DFT results

Q: What does r2SCAN+rVV10 give for the band of the umbrella of SiH3 bonded to O (mixed with the antisymmetric deformation of SiH3 bonded to O; one mode per cell) at the reacting site before the step O-H* + O-SiH3* → (O)2SiH2* + H2 (earlier: SiH3(NiPr2) binds at O-H and loses NiPr2 as HNiPr2) on amorphous InGaZnO4 slab bearing 6.9 OH per square nanometer of surface (1.2 nm² supercell) (remark: one small patch, and a learned potential made the glass)?
A: The proportion of the band due to the named motion is 68 %.

Q: What does r2SCAN+rVV10 give for the band of the twist of CH2 bonded to C and N (one mode per cell) at the reacting site before the step O-Hf(NEtMe)(OH)2* + H2O → O-Hf(OH)3* + HNEtMe (earlier: Hf(NEtMe)4 binds at O-H and loses NEtMe as HNEtMe, then H2O replaces the grafted group's NEtMe with OH, releasing HNEtMe (twice)) on α-cristobalite SiO2(101) with 4.9 single silanols per nm² (1.6 nm² cell)?
A: The proportion of the band due to the named motion is 57 %.